Calculated properties

According to ωB97X-D3(BJ), the product complex of the gas-phase ligand exchange Zr(N(CH3)2)4 + AlH3 → ZrH(N(CH3)2)3 + AlH2(N(CH3)2) (in the singlet electronic state) has a d(Zr–N) for the bond broken by the reaction of 2.32 Å, a Mayer bond order (MBO) of the Zr–N bond cleaved during the reaction of 0.44, a d(Al–H) for the bond broken by the reaction of 4.27 Å, a Mayer bond order (MBO) of the Al–H bond cleaved during the reaction of 0.00, a r(Zr–H) for the bond made in the reaction of 1.89 Å and a Mayer bond order for the zirconium–hydrogen bond established in the course of the reaction of 0.96.